Simulation summary

Q: What does HSE06@PBE give for rock-salt sodium chloride (001) (Fm-3m) (5.6 Å thick film)?
A: The theoretical minimum direct energy gap is 6.399 eV.
Measurements on bulk NaCl (rock-salt, Fm-3m) find a band gap of 8.5 eV (approximate).

Task: estimate the HSE12 result for NbSe2I2 (C2/m).
Answer: theoretical minimum direct energy gap 2.209 eV

Task: estimate the HISS result for the (11-20) facet of KHS (potassium hydrosulfide) (R3m) (7.4 Å thick film).
Answer: theoretical minimum direct energy gap 4.415 eV

Task: estimate the LAK result for the (100) facet of CaTiF6 (calcium hexafluorotitanate) (C2/m) (12.3 Å thick film).
Answer: theoretical minimum direct energy gap 5.295 eV

Q: What does HSE12 give for the (11-20) surface of Al2AsSb (P3m1) (4.2 Å film)?
A: The theoretical minimum direct energy gap is 2.704 eV.

Task: estimate the PBEsol+D3 result for an isolated sheet of SnAs (tin arsenide) (R3m) (2 layers thick).
Answer: theoretical minimum direct energy gap 0.639 eV

Q: What does r2SCAN+D3(BJ) give for an isolated sheet of AlCl3 (aluminum chloride) (R-3) (4 layers thick)?
A: The theoretical minimum direct energy gap is 6.183 eV.

Q: What does HISS give for a (100)-oriented film of Sn2ZrHfS8 (thickness of about 12 Å, with substitution of the outermost S by Te)?
A: The theoretical minimum direct energy gap is 0.895 eV.

Q: What does HSEsol give for a (100)-oriented film of ZnSrAsF (thickness of about 8 Å, with substitution of the outermost As by Bi)?
A: The theoretical minimum direct energy gap is 0.682 eV.

Q: What does HSE03 give for Ga3InN2As2 (010) (Cm) (7.2 Å thick film)?
A: The theoretical minimum direct energy gap is 0.808 eV.

Q: What does HSE give for CrLiKO4 (100) (I-4) (13.8 Å thick film)?
A: The theoretical minimum direct energy gap is 4.567 eV.

Q: What does r²SCAN give for tetragonal barium peroxide (100) (15.1 Å thick film)?
A: The theoretical minimum direct energy gap is 2.432 eV.

Task: estimate the HSE result for AuSrP (001) (P213) (13.1 Å thick film).
Answer: theoretical minimum direct energy gap 1.039 eV

Q: What does r²SCAN give for Al2Ga2PSb3 (010) (Cm) (10.5 Å thick film)?
A: The theoretical minimum direct energy gap is 1.145 eV.

Task: estimate the HSE06+D3 result for a sheet of RhPCl2 (P3m1) (3 layers).
Answer: theoretical minimum direct energy gap 2.066 eV

Q: What does DFT-LDA give for RhSeI (P21/m) (remark: doubtful: it relaxed to a cell whose proportions differ from the given one's by over 8%)?
A: The theoretical minimum direct energy gap is 0.619 eV.

Task: estimate the HSE06+D3 result for an isolated sheet of InSe2 (C2/m) (2 layers thick).
Answer: theoretical minimum direct energy gap 1.539 eV

Task: estimate the HISS+SOC result for the (100) surface of BaCaSi (Pnma) (12.7 Å film) (remark: doubtful: the gap is so narrow that the bands may be crossed or inverted).
Answer: theoretical minimum direct energy gap 0.259 eV

Q: What does HSE give for ScYCS (11-20) (R3m) (7.1 Å thick film)?
A: The theoretical minimum direct energy gap is 1.568 eV.

Q: What does r2SCAN+rVV10 give for the (100) facet of MgC2 (magnesium acetylide) (P42/mnm) (11.8 Å thick film)?
A: The theoretical minimum direct energy gap is 2.913 eV.

Q: What does HISS give for ZnCdMg2Se4 (100) (I-42m) (11.8 Å thick film)?
A: The theoretical minimum direct energy gap is 1.894 eV.

Q: What does HSE give for TaMg2N3 (110) (C2/c) (5.0 Å thick film)?
A: The theoretical minimum direct energy gap is 2.867 eV.

Task: estimate the HISS result for the (001) surface of TlAt (Fm-3m) (14.0 Å film).
Answer: theoretical minimum direct energy gap 2.736 eV

Q: What does HSE give for Ag2SiTe3 (Cmc21)?
A: The theoretical minimum direct energy gap is 1.358 eV and the directionally averaged hole effective mass (harmonic mean) is 0.526 m₀.